Relaxed structures from a DFT study of the aqueous equilibrium [TaO(C2H4NO2)2(OH)(H2O)] ⇌ [TaO(C2H4NO2)2(OH)2]⁻ + H⁺; ligand, in any protonation state: glycinate

They can include metastable forms and fragments. Learned potentials proposed many of the starting structures.

A dissolved species (4 C, 12 H, 2 N, 8 O and 1 Ta atoms, charge -1, singlet), relaxed in B3LYP-D4 in a continuum of water:
27
pbc="F F F"
Ta -0.366 2.231 -0.389
N -0.928 -2.596 0.436
C -1.254 -2.294 -0.978
C -1.295 -0.796 -1.263
O -0.92 -0.023 -0.328
O -1.684 -0.442 -2.394
H -1.624 -2.19 1.074
H -0.926 -3.611 0.596
H -0.485 -2.754 -1.614
H -2.224 -2.745 -1.226
N 0.993 1.422 1.369
C 2.258 0.685 1.137
C 1.958 -0.696 0.533
O 1.417 -1.54 1.307
O 2.232 -0.899 -0.677
H 1.204 2.256 1.926
H 0.386 0.857 1.97
H 2.891 1.273 0.464
H 2.79 0.538 2.091
O 1.138 1.591 -1.501
O -1.675 2.202 1.127
O 0.078 3.954 -0.233
O -1.66 2.322 -1.874
H 0.024 -2.22 0.726
H 1.54 0.704 -1.422
H -2.037 1.344 1.389
H -1.83 1.428 -2.246

A dissolved species (4 C, 10 H, 2 N, 7 O and 1 Ta atoms, charge -1, singlet), relaxed in B3LYP-D4 in a continuum of water:
24
pbc="F F F"
Ta -0.781 -0.715 -0.917
N 0.988 -0.175 0.739
C 1.043 -0.816 2.066
C 1.463 -2.29 2.041
O 1.834 -2.803 0.943
O 1.44 -2.89 3.144
H 1.868 -0.362 0.249
H 0.991 0.838 0.882
H 1.761 -0.299 2.724
H 0.057 -0.744 2.545
N -1.354 1.504 -0.471
C -0.758 2.451 -1.432
C 0.439 1.818 -2.13
O 0.553 0.533 -1.967
O 1.208 2.491 -2.813
H -2.375 1.569 -0.49
H -1.083 1.749 0.485
H -0.451 3.391 -0.953
H -1.492 2.695 -2.214
O -1.992 -0.87 -2.205
O 0.29 -2.306 -1.154
O -1.814 -1.089 0.7
H 0.943 -2.515 -0.426
H -2.778 -1.166 0.655

A dissolved species (4 C, 8 H, 2 N, 6 O and 1 Ta atoms, charge -1, singlet), relaxed in B3LYP-D4 in a continuum of water:
21
pbc="F F F"
Ta 1.133 0.748 0.401
N 0.481 -0.888 1.839
C 0.528 -2.254 1.279
C 0.395 -2.208 -0.24
O 0.149 -3.24 -0.877
O 0.59 -1.051 -0.766
H 1.052 -0.827 2.687
H -0.473 -0.664 2.14
H -0.249 -2.9 1.71
H 1.508 -2.702 1.506
N -1.239 1.021 -0.163
C -1.366 1.413 -1.573
C -0.083 2.062 -2.078
O 0.983 1.846 -1.358
O -0.067 2.717 -3.118
H -1.604 1.76 0.441
H -1.803 0.19 0.026
H -1.522 0.515 -2.191
H -2.211 2.092 -1.759
O 2.905 0.414 0.371
O 0.892 1.955 1.723

A dissolved species (4 C, 12 H, 2 N, 8 O and 1 Ta atoms, charge -1, singlet), relaxed in B3LYP-D4 in a continuum of water:
27
pbc="F F F"
Ta -1.848 -0.829 -0.241
N 1.726 0.58 -1.3
C 2.212 -0.813 -1.208
C 1.409 -1.648 -0.212
O 0.316 -1.152 0.224
O 1.858 -2.763 0.096
H 2.224 1.094 -2.034
H 1.871 1.079 -0.386
H 3.272 -0.81 -0.92
H 2.125 -1.286 -2.197
N -1.595 1.053 1.153
C -0.418 1.94 1.1
C 0.795 1.339 1.82
O 0.588 0.723 2.893
O 1.933 1.549 1.301
H -1.71 0.73 2.119
H -2.431 1.61 0.955
H -0.636 2.895 1.61
H -0.184 2.17 0.056
O -2.124 -1.709 1.532
O -1.725 -2.47 -1.339
O -3.55 -0.44 -0.564
O -0.996 0.408 -1.6
H 0.691 0.603 -1.512
H -1.339 -1.915 2.059
H -0.903 -2.981 -1.337
H -1.56 1.039 -2.068

A dissolved species (4 C, 10 H, 2 N, 7 O and 1 Ta atoms, charge -1, singlet), relaxed in B3LYP-D4 in a continuum of water:
24
pbc="F F F"
Ta 0.017 0.284 -0.419
N 2.176 -0.209 -1.068
C 3.061 -0.634 0.024
C 2.221 -1.257 1.127
O 0.957 -1.005 1.046
O 2.736 -1.923 2.03
H 2.558 0.6 -1.562
H 2.09 -0.951 -1.768
H 3.838 -1.337 -0.309
H 3.561 0.248 0.453
N -1.492 -0.118 1.289
C -2.657 0.776 1.278
C -2.918 1.231 -0.148
O -1.926 1.051 -0.96
O -3.986 1.753 -0.475
H -0.997 -0.064 2.181
H -1.788 -1.091 1.181
H -3.557 0.309 1.702
H -2.431 1.677 1.87
O 0.55 1.744 0.493
O 0.237 0.902 -2.323
O -0.618 -1.619 -1.046
H -0.584 1.268 -2.684
H -1.049 -1.634 -1.912

A dissolved species (4 C, 12 H, 2 N, 8 O and 1 Ta atoms, charge -1, singlet), relaxed in B3LYP-D4 in a continuum of water:
27
pbc="F F F"
Ta 1.635 -0.002 2.042
N -2.396 -0.136 -1.089
C -2.149 -0.267 0.363
C -1.022 -1.264 0.635
O -0.404 -1.115 1.742
O -0.803 -2.153 -0.205
H -2.402 -1.061 -1.538
H -1.603 0.47 -1.535
H -1.905 0.724 0.764
H -3.06 -0.631 0.863
N -0.344 1.433 -2.042
C 0.85 0.659 -2.383
C 1.529 0.015 -1.184
O 1.214 0.478 -0.026
O 2.361 -0.887 -1.385
H -0.662 1.948 -2.865
H -0.119 2.133 -1.331
H 0.582 -0.143 -3.087
H 1.629 1.27 -2.878
O 2.426 -1.666 1.254
O 0.358 1.508 2.424
O 3.096 1.005 2.223
O 1.595 -0.826 3.833
H -3.296 0.318 -1.281
H 2.561 -1.62 0.285
H -0.585 1.299 2.38
H 0.913 -1.489 4.02

A dissolved species (4 C, 10 H, 2 N, 7 O and 1 Ta atoms, charge -1, singlet), relaxed in B3LYP-D4 in a continuum of water:
24
pbc="F F F"
Ta 0.385 -0.401 -0.012
N -0.351 -1.41 -1.962
C -1.43 -0.7 -2.663
C -1.41 0.766 -2.263
O -0.682 1.034 -1.231
O -2.067 1.609 -2.882
H -0.627 -2.366 -1.729
H 0.472 -1.492 -2.565
H -1.357 -0.795 -3.756
H -2.403 -1.111 -2.352
N 0.28 1.612 1.126
C 1.208 1.708 2.26
C 1.472 0.312 2.799
O 1.139 -0.647 1.995
O 1.987 0.133 3.905
H 0.433 2.372 0.461
H -0.688 1.702 1.448
H 0.837 2.364 3.06
H 2.171 2.109 1.91
O 1.941 0.163 -0.726
O 0.746 -2.377 0.153
O -1.565 -0.61 0.737
H 1.202 -2.594 0.979
H -1.694 -1.38 1.309

A dissolved species (4 C, 10 H, 2 N, 7 O and 1 Ta atoms, charge -1, singlet), relaxed in B3LYP-D4 in a continuum of water:
24
pbc="F F F"
Ta 0.039 0.161 0.004
N 0.28 0.652 2.269
C 0.634 -0.493 3.115
C 0.132 -1.762 2.447
O -0.181 -1.625 1.201
O 0.065 -2.831 3.061
H -0.619 1.048 2.557
H 0.962 1.407 2.361
H 0.233 -0.413 4.135
H 1.73 -0.571 3.185
N -0.139 0.894 -2.199
C 0.038 -0.151 -3.213
C -0.35 -1.488 -2.605
O -0.424 -1.489 -1.315
O -0.548 -2.484 -3.307
H -1.071 1.311 -2.272
H 0.524 1.659 -2.334
H 1.101 -0.215 -3.492
H -0.542 0.036 -4.129
O 1.824 0.039 -0.169
O -2.026 0.338 0.209
O -0.031 2.18 0.12
H 0.837 2.604 0.063
H -2.469 1.191 0.307

A dissolved species with 12 outer waters (4 C, 34 H, 2 N, 19 O and 1 Ta atoms, charge -1, singlet), relaxed in B3LYP-D4 in a continuum of water:
60
pbc="F F F"
Ta 0.172 -0.291 -0.46
N 2.242 -1.232 -0.845
C 2.803 -1.977 0.287
C 1.664 -2.442 1.171
O 0.522 -1.899 0.909
O 1.842 -3.251 2.089
H 2.874 -0.495 -1.159
H 2.103 -1.861 -1.648
H 3.414 -2.835 -0.029
H 3.437 -1.312 0.893
N -1.674 -0.558 0.912
C -2.734 0.441 0.743
C -2.607 1.069 -0.627
O -1.449 0.926 -1.183
O -3.534 1.692 -1.159
H -1.386 -0.592 1.902
H -2.037 -1.492 0.693
H -3.74 0.023 0.882
H -2.601 1.251 1.478
O 0.793 0.948 0.715
O 0.913 0.531 -2.146
O -0.736 -1.839 -1.54
H 0.562 1.414 -2.367
H -1.218 -1.558 -2.348
O 0.881 -2.155 4.517
H 1.152 -2.618 3.697
H 1.497 -1.388 4.582
O -0.314 3.208 -2.401
H 0.142 3.445 -1.563
H -0.991 2.568 -2.11
O -1.87 -1.049 -4.028
H -2.277 -0.154 -3.995
H -0.954 -0.905 -4.349
O 1.172 -3.201 -2.965
H 0.435 -2.848 -2.406
H 1.238 -2.52 -3.664
O 2.444 0.152 4.559
H 1.807 0.786 4.142
H 2.611 0.506 5.445
O -3.127 1.476 -3.919
H -3.267 1.647 -2.959
H -2.498 2.158 -4.199
O -2.343 -3.472 -0.177
H -1.768 -4.009 0.387
H -1.716 -2.927 -0.731
O 0.898 -0.805 -4.467
H 0.974 -0.271 -3.627
H 1.374 -0.305 -5.147
O -1.202 -0.408 3.838
H -0.664 0.406 3.723
H -0.538 -1.093 4.084
O 0.572 1.653 3.262
H 0.472 2.631 3.224
H 0.673 1.382 2.306
O 0.269 4.375 2.67
H 0.949 4.975 3.012
H 0.535 4.192 1.737
O 0.964 3.557 0.101
H 0.95 2.582 0.314
H 1.897 3.766 -0.056

A dissolved species with 12 outer waters (4 C, 34 H, 2 N, 19 O and 1 Ta atoms, charge -1, singlet), relaxed in B3LYP-D4 in a continuum of water:
60
pbc="F F F"
Ta -0.054 -0.046 0.071
N 2.143 -0.32 -0.608
C 3.011 -0.973 0.38
C 2.143 -1.828 1.28
O 0.887 -1.544 1.239
O 2.614 -2.71 2.009
H 2.513 0.594 -0.875
H 2.105 -0.886 -1.46
H 3.8 -1.58 -0.085
H 3.489 -0.211 1.012
N -1.539 -0.715 1.715
C -2.658 0.215 1.899
C -2.907 0.941 0.593
O -1.977 0.796 -0.291
O -3.909 1.645 0.414
H -1.057 -0.874 2.61
H -1.887 -1.631 1.42
H -3.578 -0.283 2.239
H -2.387 0.973 2.649
O 0.46 1.29 1.201
O 0.156 0.852 -1.731
O -0.722 -1.792 -0.865
H -0.669 1.194 -2.14
H -1.28 -1.629 -1.651
O -1.298 -3.954 0.743
H -1.056 -3.201 0.149
H -0.717 -3.875 1.525
O -2.034 -1.066 -3.391
H -1.121 -1.063 -3.746
H -2.215 -0.114 -3.256
O 0.756 -0.712 -3.887
H 0.646 -0.086 -3.125
H 1.127 -0.188 -4.612
O -0.37 3.799 0.122
H 0.289 3.797 -0.602
H -0.185 2.949 0.581
O 2.857 2.658 0.707
H 2.629 2.919 -0.207
H 2.051 2.171 0.99
O 1.563 0.583 3.577
H 1.158 0.887 2.723
H 1.567 1.366 4.147
O -2.796 3.656 -1.256
H -1.944 3.728 -0.759
H -3.321 3.024 -0.718
O -2.071 1.814 -3.146
H -2.37 2.529 -2.525
H -1.832 2.263 -3.969
O 0.348 -3.795 3.151
H 0.524 -4.6 3.662
H 1.223 -3.509 2.791
O 1.614 3.119 -1.794
H 1.128 2.253 -1.855
H 1.817 3.381 -2.703
O -0.284 -1.328 4.413
H -0.021 -2.201 4.051
H 0.436 -0.704 4.164
O 1.319 -2.985 -2.275
H 1.295 -2.336 -3.005
H 0.594 -2.658 -1.688
